Calculated properties

DFT (r2SCAN) predicts that an O atom (bonded to 2 In and 2 Zn; 3.56 Å from the defect) at interstitial H (charge -1; as a hydroxyl; nearest metals Zn at 2.6 Å, In at 2.7 Å, In at 2.7 Å, Zn at 2.9 Å and In at 2.9 Å) in a-In–Ga–Zn–O with cation ratio In:Ga:Zn = 2:1:2 (remark: such values missed their lab check; a learned potential made the glass; it may ionize in a larger cell; metals trap two of the electrons, and in HSE06 such forms are almost never as stable as charge +1; the sign means little, as η is near 1) has a quadrupole coupling C_Q of ¹⁷O of 1.76 MHz and a field-gradient asymmetry η of 0.98. rev-vdW-DF2 gives the HCl(a) → Cl(a) + H(a) step on a tetragonal MoSi2(112) slab with Si termination and a pre-existing N adlayer of 9.7 atoms per nm² (1.24 nm² cell) (remark: this method missed its lab check on clean surfaces' barriers; the layer has a lower arrangement that the search missed; the barrier may be too high, as the path starts above the reactants' lowest state; the surface itself rearranges; may include a further rebuilding of the surface) an energy of the transition state relative to the gas-phase reactant of 0.16 eV and an energy of the transition state less that on the clean surface, both relative to the gas of 0.22 eV. ωB97M(2)//PBE0-D3(BJ) predicts that the gas-phase reaction PH2(OSiMe3) → PH2 + OSiMe3 (remark: not checked against measurements) has a bond dissociation enthalpy at 298 K of 391.5 kJ/mol. ωB97M-V//r²SCAN+rVV10 gives the reaction [C6H6N]* + HfCp2Me2 → Me* + [C6H6N]Hf(C5H5)2Me (HfCp2Me2 = bis(cyclopentadienyl)dimethylhafnium) at a full inhibitor layer of aniline (bound by aniline + OH* → C6H6N* + H2O; 4.2 per nm²) on amorphous HfO2 with 6.7 OH per nm² (1.19 nm² cell) (remark: not checked against measurements; one patch of a glass that a learned potential made) a transition-state energy (relative to the separated reactants) of 1.21 eV, an activation barrier (from the adsorbed state) of 2.02 eV, a reaction energy (from the separated reactants to the adsorbed products) of -0.64 eV and a reaction energy (from the separated reactants to the separated products) of 0.48 eV. HSE06 on r²SCAN geometries gives a Zn atom (bonded to 4 O; 3.33 Å from the defect) at an O vacancy holding one H (charge -1; as H on metal; the missing O was bonded to 2 In, 1 Ga and 1 Zn; nearest metals In at 1.6 Å, In at 2.0 Å, Zn at 2.2 Å, Ga at 3.3 Å and Ga at 3.4 Å) in a-InGaZnO4 (remark: such values missed their lab check; a learned potential made the glass; metals trap two of the electrons, and in HSE06 such forms are almost never as stable as charge +1) a quadrupole coupling C_Q of ⁶⁷Zn of 19.0 MHz. r²SCAN+rVV10 gives Hf single atom on suspended monolayer h-BN containing a four-atom vacancy cluster (B + 3 nearest neighbours) (where it lands) (remark: this method missed its lab check) a distance from the sheet's mid-plane of 0.00 Å. DFT (PBEsol) predicts that aluminum arsenide (AlAs) [F-43m, cubic] (in tension along [110], other stresses relaxed) has a true tensile stress (at 15% tensile strain) of 11.0 GPa, a true tensile stress (at 17.5% tensile strain) of 12.0 GPa, a true tensile stress (at 20% tensile strain) of 12.3 GPa, a true tensile stress (at 22.5% tensile strain) of 12.2 GPa and a true tensile stress (at 25% tensile strain) of 10.1 GPa. r²SCAN-D4/SMD//B3LYP-D4 predicts that the reaction of B(OH)3 with H2O2 in water to give H2O and B(OH)2(OOH) (undissociated molecules at 1 mol/L in pure water, no explicit solvent) (remark: checked against only a few measurements) has a Gibbs energy of reaction at 25 °C of 13.7 kJ/mol. r²SCAN+rVV10 gives the reaction [C4H9S]* + CoCp(CO)2 → C5H5* + [C4H9S]Co(CO)2 (CoCp(CO)2 = dicarbonyl(cyclopentadienyl)cobalt) at a full inhibitor layer of butanethiol (bound by BuSH → C4H9S* + ½ H2; 5.7 per nm²) on Ru(0001) (clean surface) (1.57 nm² cell) (remark: not checked against measurements; a higher saddle may lie on the way; an inhibitor lifts off the surface, over an unknown barrier; from a constrained structure, not a true saddle; includes a rearrangement of the surface; other bonds change too; the products lie above the transition state; the top may be a constrained point on the way into the layer) a transition-state energy (relative to the separated reactants) of 1.98 eV. PBE0-D3(BJ) on r²SCAN+rVV10 geometries predicts that the reaction Zr-O + NH3 → Zr-NH2 + H-O of one molecule with one Zr-O bond in ZrO2 (amorphous) (at one 2.18 Å bond picked for a low product, with the attacked Zr bonded to 6 O, and the leaving O to 4 Zr at angles of 100°, 103° and 106° to the bond) (remark: barely checked against measurements; a learned potential made the glass; other bonds change too; probably about 0.2 eV too low, to judge by coupled cluster on molecules; the search is unsure in glasses with a metal; the attacked bond doesn't fully break) has a transition-state energy (relative to the free gas and the empty glass) of 1.70 eV and an activation barrier (from the molecule's lowest state beside the bond) of 1.79 eV. TASK on r²SCAN geometries gives 4H-SiC (P63mc) with Bi on 6.25% of the C sites (3.0×10²¹ cm⁻³) (periodic array of neutral dopants, site beside 4 Si (hexagonal), at the undoped r2SCAN lattice, site symmetry 3m, no spin-orbit coupling) (remark: not checked against measurements; another form is close in energy, and other methods may prefer it; the valence band edge is ill-defined) a calculated mean energy of the minority-spin Bi p level in the gap (above the valence band edge) of 0.57 eV, a calculated bottom of the minority-spin Bi p level in the gap (above the valence band edge) of 0.010 eV, a calculated top of the minority-spin Bi p level in the gap (above the valence band edge) of 1.16 eV, a filling of the minority-spin Bi p level in the gap of 100 % and a share on Bi of the minority-spin Bi p level in the gap of 36 %. scalar-relativistic MP2 gives the Ba + Hg system (two neutral atoms in free space) (lowest electronic state found, relative to the separate atoms) (remark: not checked against measurements; less sure, as one determinant describes the pair poorly) an interaction energy (0.8 Å apart) of 938.9 eV. r²SCAN+rVV10//rev-vdW-DF2 gives the AlPd(2 1 0) surface [P213, cubic] (outer planes as cut: Al/Pd/AlPd/AlPd at depths of 0.0/0.1/0.3/1.8 Å) (remark: not checked against measurements) a work function of 4.30 eV. r²SCAN ΔSCF on r²SCAN+rVV10 geometries predicts that a C atom (in CH3; bonded to 3 H, and to Si of the surface) of reacted GaMe3 (split into C2H6Ga (on Si) and CH3 (on Si)) on H/Si(100)-(2×1) (1 ML, one H per dimer atom) (coverage 0.85 per nm²) (remark: its lab check passed, but had no case like this; other products may be lower) has a core-level C 1s binding energy (from the vacuum level of the adsorbate-free surface, calibrated to one measured line) of 289.09 eV. DFT (r2SCAN) gives oxygen vacancy near the a-HfO2/a-InGaZn4O7 interface (1.8 Å into the amorphous HfO2 from interface 2, total charge +2, reaction: H in the O vacancy + H on a nearby anion → the vacancy + H2) (remark: one path at one site in one model; the products have a lower arrangement; only H's modes are counted; not checked against measurements) a zero-point correction to the forward barrier (with hydrogen) of -0.104 eV, a zero-point correction to the forward barrier (with deuterium) of -0.074 eV, a zero-point correction to the reverse barrier (with hydrogen) of -0.087 eV, a zero-point correction to the reverse barrier (with deuterium) of -0.062 eV, a zero-point correction to the reaction energy (with hydrogen) of -0.017 eV and a zero-point correction to the reaction energy (with deuterium) of -0.012 eV. LC-ωPBE-D3(BJ)/SMD//B3LYP-D4 with no outer waters and a literature proton hydration energy predicts that the aqueous equilibrium [Ce(SO4)2(H2O)6]⁻ ⇌ [Ce(SO4)2(OH)(H2O)5]²⁻ + H⁺ (ligand, in any protonation state: sulfate) (remark: the same calculation in ωB97M-V/SMD missed its lab check; the method's mean absolute error on like measurements is 4.1 log units) has a pKa at 25 °C of 15.8.